Simulation summary

We ran r2SCAN+rVV10 on a free-standing (011) slab of monoclinic (P21/c) HfO2 with 8 cation layers (H2O uptake: 5 per 37 Å² per face) (remark: not checked against measurements) and found that its interlayer spacing between cation layers 1 and 2 (numbered from the surface, averaged over both faces) is 1.581 Å, its interlayer spacing between cation layers 2 and 3 (numbered from the surface, averaged over both faces) is 2.114 Å, its interlayer spacing between cation layers 3 and 4 (numbered from the surface, averaged over both faces) is 1.557 Å and its interlayer spacing between cation layers 4 and 5 (numbered from the surface, averaged over both faces) is 2.130 Å.